Relaxed structures from a DFT study of interstitial Be at the B core of the 30° Shockley partial in BAs (F-43m)

They can include metastable forms and reference structures, such as a clean host or a free molecule. Learned potentials proposed many of the starting structures, and made any amorphous part.

The defect in the dipole's cell (As288B288Be, charge -2), relaxed in r2SCAN:
577
Lattice="18.0959 -16.6167 0.8433 17.1672 16.6167 -0.6945 0 0 13.5337" pbc="T T T"
As 10.551 7.946 -0.264
B 12.525 8.634 -0.167
B 24.257 8.647 -0.206
B 14.568 3.1 -0.053
As 14.521 5.173 -0.111
As 20.395 5.18 -0.09
B 16.477 5.864 -0.089
B 22.334 5.879 -0.133
As 16.462 7.937 -0.103
As 22.317 7.942 -0.143
B 18.418 8.627 -0.097
As 12.543 10.719 -0.147
As 18.427 10.699 -0.075
B 14.52 11.397 -0.084
B 20.38 11.389 -0.093
As 18.506 2.413 -0.017
B 20.44 3.112 -0.043
As 14.569 13.473 -0.016
As 20.413 13.462 -0.038
B 16.542 14.166 0.009
As 16.667 -0.353 0.087
B 12.768 0.321 0.098
B 18.592 0.341 0.068
B 22.644 -2.403 0.218
As 10.841 -0.378 0.158
B 10.92 -2.458 0.26
As 24.71 -5.855 0.378
B 9.045 -5.265 0.419
As 9.018 -3.223 0.412
As 26.696 -3.025 0.414
As 7.09 -5.922 0.506
B 26.685 -5.134 0.468
B 5.192 -2.464 0.613
B 28.722 -2.395 0.746
As 5.266 -0.366 0.741
B 3.362 0.342 0.824
As 34.757 -0.355 0.976
As 28.947 -0.321 1.002
B 32.838 0.349 1.021
As 3.549 2.428 1.004
B 5.552 3.108 1.077
As 5.594 5.186 1.156
B 29.122 3.176 1.259
As 29.137 5.227 1.307
B 7.58 5.851 1.319
B 27.207 0.54 1.372
As 27.184 2.535 1.364
B 25.252 5.903 1.448
B 9.563 8.662 1.392
As 9.626 2.342 1.501
As 11.556 5.158 1.498
As 23.32 5.191 1.546
As 13.513 7.94 1.541
As 25.241 7.955 1.455
B 11.594 3.074 1.567
B 23.362 3.122 1.589
As 17.468 5.174 1.611
B 13.522 5.86 1.56
B 19.413 5.866 1.601
As 19.394 7.933 1.59
B 15.479 8.628 1.584
B 21.34 8.622 1.561
As 15.493 10.703 1.609
As 21.34 10.685 1.58
B 17.456 11.393 1.626
As 25.403 -0.314 1.657
B 21.529 0.349 1.732
As 15.575 2.409 1.661
As 21.434 2.421 1.65
B 17.517 3.104 1.661
As 17.497 13.467 1.687
B 19.453 14.164 1.677
B 17.745 -13.477 1.844
As 13.768 -0.363 1.792
As 19.598 -0.35 1.766
B 15.688 0.337 1.765
As 15.784 -14.176 1.851
As 17.794 -11.405 1.905
B 19.758 -10.714 1.923
As 19.777 -8.639 1.948
B 15.864 -7.947 1.943
As 15.848 -5.879 1.932
B 17.794 -5.187 1.922
As 11.912 -3.144 1.94
As 17.749 -3.116 1.872
B 13.84 -2.436 1.882
B 19.693 -2.422 1.87
B 9.83 0.292 1.853
B 13.912 -10.702 1.95
As 13.917 -8.639 1.972
B 21.742 -7.95 1.992
As 21.735 -5.871 1.973
B 11.948 -5.214 1.986
B 23.699 -5.171 2.033
As 23.664 -3.09 1.96
B 25.624 -2.364 2.007
As 25.693 -8.664 2.14
B 10.029 -7.995 2.069
As 10.022 -5.952 2.073
B 8.057 -2.577 2.148
As 27.673 -5.851 2.211
B 6.114 -5.251 2.222
As 6.12 -3.199 2.267
B 29.659 -5.189 2.378
As 8.058 -0.567 2.449
As 29.699 -3.106 2.452
B 31.702 -2.439 2.53
As 2.373 -0.357 2.493
B 0.458 0.348 2.541
B 6.242 0.324 2.451
As 31.864 -0.351 2.706
B 29.948 0.344 2.753
As 6.533 2.386 2.776
As 30.043 2.445 2.92
B 28.17 5.904 3.032
Be 27.197 0.547 3.103
B 8.571 3.024 3.095
B 26.239 3.203 3.14
As 8.573 5.132 3.059
As 26.219 5.241 3.128
As 10.55 7.949 3.119
B 10.55 5.85 3.152
B 22.34 5.872 3.248
As 22.32 7.935 3.238
B 12.524 8.637 3.217
B 24.264 8.625 3.172
As 12.541 10.723 3.239
As 12.628 2.396 3.303
As 24.339 2.441 3.289
B 14.575 3.102 3.328
B 20.448 3.107 3.339
As 14.524 5.174 3.271
As 20.4 5.176 3.292
B 16.479 5.865 3.293
As 16.463 7.937 3.279
B 18.418 8.626 3.284
As 18.426 10.698 3.307
B 14.518 11.399 3.303
B 20.378 11.387 3.288
As 20.408 13.46 3.342
B 18.61 0.34 3.448
B 24.43 0.357 3.412
As 18.512 2.412 3.364
As 14.565 13.475 3.374
B 16.538 14.167 3.397
As 18.7 -14.178 3.521
B 20.677 -13.479 3.546
As 10.898 -0.384 3.538
As 16.68 -0.353 3.469
As 22.508 -0.338 3.451
B 12.799 0.326 3.469
B 14.827 -13.475 3.571
As 14.87 -11.403 3.626
As 20.731 -11.407 3.615
B 16.824 -10.712 3.607
As 16.838 -8.64 3.631
B 18.793 -7.949 3.636
As 18.781 -5.877 3.623
B 14.867 -5.193 3.625
B 20.736 -5.186 3.645
As 14.824 -3.124 3.578
As 20.693 -3.113 3.588
B 10.937 -2.472 3.638
B 16.76 -2.426 3.552
B 22.642 -2.409 3.61
B 22.71 -10.727 3.68
As 11.003 -8.664 3.743
As 22.73 -8.643 3.701
B 12.943 -7.957 3.678
As 12.928 -5.893 3.669
B 24.705 -7.952 3.797
As 24.708 -5.853 3.764
B 9.056 -5.304 3.785
As 9.045 -3.276 3.78
As 26.688 -3.013 3.813
As 7.094 -5.939 3.883
B 26.682 -5.128 3.855
B 5.182 -2.465 3.991
As 5.234 -0.364 4.117
B 28.724 -2.398 4.155
B 3.342 0.348 4.198
As 34.746 -0.355 4.373
B 32.825 0.349 4.428
As 3.547 2.431 4.387
As 28.982 -0.34 4.512
B 5.557 3.102 4.466
As 5.595 5.182 4.54
B 29.128 3.181 4.668
As 29.139 5.229 4.702
B 7.581 5.85 4.703
B 27.197 0.529 4.837
As 27.199 2.533 4.844
B 25.251 5.904 4.85
As 25.24 7.956 4.848
B 9.563 8.662 4.776
As 9.646 2.353 4.882
B 11.606 3.085 4.948
As 11.562 5.164 4.879
As 23.318 5.191 4.935
B 13.526 5.863 4.941
As 13.516 7.941 4.923
B 21.342 8.624 4.94
As 15.577 2.41 5.044
As 21.43 2.42 5.04
B 17.519 3.104 5.042
B 23.355 3.124 4.982
As 17.469 5.174 4.993
B 19.415 5.866 4.982
As 19.396 7.934 4.97
B 15.481 8.627 4.966
As 15.497 10.702 4.99
As 21.344 10.688 4.959
B 17.459 11.392 5.008
B 15.691 0.338 5.147
B 21.521 0.347 5.134
As 17.503 13.465 5.068
B 19.458 14.164 5.059
As 15.778 -14.176 5.242
B 17.741 -13.476 5.231
As 8.074 -0.572 5.198
As 13.771 -0.362 5.177
As 19.593 -0.35 5.16
As 25.437 -0.309 5.163
B 9.895 0.302 5.203
As 17.792 -11.405 5.29
B 13.913 -10.701 5.339
B 19.757 -10.714 5.308
As 19.775 -8.639 5.333
B 15.864 -7.947 5.329
As 15.847 -5.879 5.318
B 17.793 -5.187 5.307
As 11.917 -3.146 5.327
As 17.747 -3.116 5.258
B 13.843 -2.437 5.264
B 19.691 -2.423 5.257
As 13.917 -8.638 5.359
B 21.741 -7.951 5.377
As 21.734 -5.872 5.359
B 11.949 -5.215 5.369
B 23.697 -5.172 5.42
As 23.663 -3.092 5.351
B 25.623 -2.364 5.421
As 25.692 -8.665 5.524
B 10.029 -7.995 5.456
As 10.023 -5.952 5.46
B 8.076 -2.581 5.474
As 27.672 -5.851 5.598
B 6.118 -5.245 5.596
As 6.13 -3.191 5.638
B 29.658 -5.191 5.768
B 6.311 0.305 5.804
As 29.697 -3.107 5.854
B 31.7 -2.437 5.923
As 2.386 -0.358 5.874
B 0.479 0.347 5.92
As 31.857 -0.35 6.127
B 29.94 0.376 6.229
As 6.556 2.371 6.154
As 30.05 2.46 6.327
As 8.577 5.129 6.441
B 28.167 5.91 6.425
B 8.582 3.02 6.479
As 26.219 5.238 6.533
B 10.553 5.849 6.535
As 10.553 7.947 6.501
B 26.231 3.185 6.564
B 22.334 5.88 6.631
As 22.318 7.944 6.62
B 12.528 8.633 6.599
B 24.258 8.648 6.552
As 12.547 10.715 6.621
As 12.625 2.397 6.687
As 18.506 2.413 6.748
As 24.327 2.445 6.679
B 14.573 3.102 6.711
B 20.44 3.111 6.723
As 14.524 5.175 6.654
As 20.396 5.18 6.675
B 16.48 5.865 6.675
As 16.465 7.937 6.662
B 18.42 8.628 6.667
As 18.43 10.699 6.689
B 14.525 11.394 6.684
B 20.383 11.391 6.67
As 20.419 13.464 6.722
B 12.776 0.325 6.847
B 18.595 0.341 6.834
B 24.428 0.37 6.815
As 14.578 13.467 6.753
B 16.551 14.165 6.778
As 18.708 -14.179 6.903
B 20.683 -13.479 6.931
B 16.755 -2.425 6.937
As 10.864 -0.379 6.917
As 16.667 -0.353 6.856
As 22.509 -0.338 6.852
B 14.834 -13.47 6.965
As 14.873 -11.4 7.014
As 20.734 -11.408 6.998
B 16.826 -10.71 6.993
As 16.839 -8.638 7.016
B 18.794 -7.948 7.021
As 18.78 -5.876 7.008
B 14.864 -5.191 7.01
B 20.735 -5.186 7.03
As 14.819 -3.122 6.965
As 20.69 -3.112 6.974
B 10.932 -2.46 7.015
B 22.639 -2.41 6.999
B 22.712 -10.729 7.063
As 10.998 -8.655 7.133
As 22.731 -8.645 7.085
B 12.94 -7.953 7.064
As 12.924 -5.889 7.056
As 24.706 -5.857 7.149
B 24.704 -7.954 7.181
B 9.05 -5.268 7.158
B 26.68 -5.134 7.245
As 9.033 -3.227 7.154
As 26.684 -3.024 7.203
As 7.093 -5.92 7.262
B 5.199 -2.462 7.372
B 28.706 -2.374 7.542
As 5.29 -0.367 7.501
B 3.374 0.34 7.57
As 34.784 -0.358 7.748
B 32.883 0.349 7.798
As 3.558 2.423 7.766
B 5.567 3.091 7.846
As 28.86 -0.29 7.912
As 5.6 5.176 7.92
B 29.115 3.184 8.063
As 29.137 5.234 8.091
B 7.584 5.849 8.085
B 25.236 5.945 8.224
As 25.231 7.985 8.225
B 9.566 8.658 8.159
As 9.643 2.349 8.267
As 27.175 2.535 8.26
B 11.6 3.084 8.333
As 11.562 5.163 8.263
As 23.311 5.206 8.316
B 13.526 5.862 8.325
As 13.517 7.94 8.307
B 21.341 8.63 8.324
As 21.346 10.693 8.343
As 15.57 2.41 8.429
As 21.42 2.425 8.422
B 17.512 3.105 8.427
B 23.343 3.138 8.364
As 17.466 5.175 8.377
B 19.412 5.869 8.366
As 19.395 7.937 8.354
B 15.483 8.627 8.35
As 15.5 10.701 8.374
B 17.463 11.392 8.392
B 19.469 14.164 8.443
As 8.041 -0.542 8.497
As 19.578 -0.349 8.54
As 25.384 -0.294 8.544
B 15.672 0.338 8.532
B 21.498 0.351 8.514
As 17.511 13.466 8.452
As 15.801 -14.175 8.622
B 17.755 -13.474 8.613
As 17.744 -3.116 8.642
B 13.831 -2.432 8.65
B 19.686 -2.421 8.641
As 13.744 -0.359 8.566
B 9.862 0.298 8.583
As 17.799 -11.403 8.673
B 13.913 -10.698 8.725
B 19.761 -10.713 8.692
As 13.917 -8.635 8.744
As 19.777 -8.639 8.716
B 15.863 -7.945 8.712
As 15.846 -5.877 8.702
As 21.733 -5.873 8.742
B 17.792 -5.186 8.69
As 11.902 -3.134 8.712
As 23.659 -3.094 8.737
B 10.02 -7.966 8.841
B 21.742 -7.951 8.76
As 10.009 -5.915 8.846
B 11.942 -5.202 8.753
B 23.696 -5.174 8.805
B 25.613 -2.358 8.799
As 25.694 -8.667 8.906
B 8.069 -2.528 8.861
B 27.161 0.579 8.939
As 27.677 -5.859 8.977
B 6.12 -5.235 8.982
As 6.14 -3.181 9.022
B 29.664 -5.196 9.142
As 29.708 -3.115 9.214
B 6.342 0.306 9.227
B 31.715 -2.444 9.292
As 2.412 -0.359 9.258
B 0.497 0.345 9.306
As 31.913 -0.358 9.459
B 30.033 0.342 9.525
As 6.555 2.371 9.543
As 30.083 2.448 9.689
As 8.576 5.13 9.824
B 28.164 5.932 9.801
B 8.575 3.024 9.861
B 26.204 3.3 9.907
As 26.199 5.306 9.9
B 10.552 5.849 9.919
As 10.553 7.945 9.885
B 24.257 8.656 9.94
As 14.522 5.173 10.039
B 22.331 5.887 10.015
As 16.464 7.937 10.047
As 22.317 7.949 10.005
B 12.528 8.633 9.983
As 12.547 10.716 10.002
As 12.616 2.395 10.074
As 18.502 2.415 10.132
As 24.32 2.464 10.052
B 14.567 3.1 10.097
B 20.434 3.114 10.106
As 20.393 5.183 10.059
B 16.478 5.865 10.061
B 18.419 8.628 10.052
As 18.431 10.7 10.074
B 14.524 11.395 10.067
B 20.384 11.392 10.056
As 14.576 13.469 10.135
As 20.423 13.464 10.109
As 16.66 -0.352 10.237
As 22.464 -0.335 10.231
B 12.744 0.323 10.246
B 18.587 0.342 10.216
B 24.352 0.369 10.175
B 16.55 14.165 10.16
As 18.716 -14.18 10.286
B 14.852 -13.467 10.338
B 20.689 -13.483 10.311
As 14.815 -3.119 10.347
B 16.751 -2.424 10.32
As 10.812 -0.378 10.303
As 14.881 -11.398 10.393
As 20.738 -11.41 10.381
B 16.831 -10.708 10.375
B 22.715 -10.73 10.444
As 16.841 -8.637 10.399
B 12.941 -7.944 10.446
B 18.795 -7.948 10.403
As 12.922 -5.882 10.437
As 18.78 -5.876 10.391
B 14.862 -5.188 10.392
B 20.735 -5.186 10.413
As 20.687 -3.114 10.357
B 10.916 -2.45 10.405
B 22.633 -2.406 10.38
As 10.998 -8.637 10.511
As 22.733 -8.645 10.466
As 24.711 -5.857 10.53
B 24.707 -7.955 10.564
B 9.035 -5.228 10.558
B 26.687 -5.139 10.621
As 9.004 -3.171 10.554
As 26.7 -3.031 10.569
As 7.089 -5.911 10.651
B 5.204 -2.462 10.761
B 27.229 0.574 10.769
B 28.739 -2.393 10.896
As 5.32 -0.375 10.89
B 3.4 0.337 10.957
As 34.779 -0.357 11.132
As 3.56 2.423 11.149
As 28.997 -0.319 11.158
B 32.868 0.346 11.175
B 5.561 3.101 11.225
As 5.598 5.18 11.304
B 29.136 3.194 11.404
As 27.209 2.529 11.48
As 29.144 5.239 11.456
B 7.582 5.849 11.468
B 9.565 8.658 11.542
As 9.62 2.343 11.648
As 11.556 5.159 11.649
B 25.234 5.949 11.61
As 25.23 7.988 11.615
B 11.588 3.077 11.718
B 23.338 3.141 11.739
As 23.309 5.208 11.698
B 13.522 5.86 11.71
As 13.514 7.939 11.691
As 19.394 7.936 11.74
B 15.481 8.627 11.735
B 21.339 8.628 11.711
As 21.343 10.691 11.731
As 25.518 -0.273 11.789
As 15.57 2.41 11.813
As 21.416 2.427 11.803
B 17.513 3.104 11.812
As 17.465 5.175 11.762
B 19.411 5.868 11.752
As 15.497 10.702 11.759
B 17.46 11.392 11.776
As 17.507 13.466 11.836
B 19.465 14.164 11.826
As 13.745 -0.36 11.945
As 19.57 -0.349 11.924
B 15.673 0.338 11.916
B 21.483 0.352 11.894
As 15.799 -14.177 12.003
B 17.755 -13.476 11.995
As 17.743 -3.116 12.024
B 13.83 -2.432 12.034
B 19.684 -2.421 12.023
B 9.787 0.293 11.97
As 17.8 -11.404 12.055
B 13.917 -10.694 12.1
B 19.762 -10.713 12.074
As 13.919 -8.633 12.122
As 19.779 -8.638 12.099
B 15.865 -7.944 12.094
B 21.745 -7.949 12.142
As 15.846 -5.877 12.083
As 21.739 -5.868 12.123
B 11.941 -5.201 12.137
B 17.792 -5.186 12.073
As 11.899 -3.132 12.094
As 23.676 -3.079 12.11
B 10.019 -7.965 12.222
As 10.008 -5.914 12.226
B 23.705 -5.165 12.184
B 25.642 -2.341 12.155
As 25.694 -8.667 12.29
B 8.05 -2.525 12.294
As 27.676 -5.859 12.36
B 6.116 -5.239 12.373
As 6.13 -3.187 12.416
B 29.662 -5.197 12.525
As 29.705 -3.117 12.596
As 2.407 -0.358 12.638
B 6.264 0.322 12.608
B 31.704 -2.441 12.675
As 8.074 -0.536 12.694
B 0.49 0.345 12.689
As 31.862 -0.35 12.838
B 29.952 0.364 12.881
As 6.533 2.381 12.926
As 30.055 2.451 13.058
B 8.566 3.019 13.245
B 26.236 3.192 13.23
As 8.572 5.128 13.21
B 28.17 5.912 13.172
As 26.221 5.241 13.251
B 10.548 5.848 13.304
As 24.334 2.455 13.412
B 24.44 0.387 13.474
As 12.618 2.392 13.456
As 22.514 -0.332 13.57
As 18.712 -14.18 13.67
B 14.836 -13.472 13.716
B 20.686 -13.483 13.694
As 14.819 -3.122 13.728
As 20.694 -3.11 13.735
B 16.754 -2.425 13.703
As 14.875 -11.401 13.773
As 20.736 -11.409 13.764
B 16.828 -10.71 13.756
B 22.713 -10.727 13.827
As 16.84 -8.638 13.78
As 22.732 -8.643 13.849
B 12.941 -7.952 13.826
B 18.795 -7.948 13.786
As 12.924 -5.889 13.817
As 18.782 -5.875 13.772
B 14.864 -5.191 13.774
B 20.738 -5.184 13.794
As 10.999 -8.654 13.887
B 24.706 -7.953 13.946
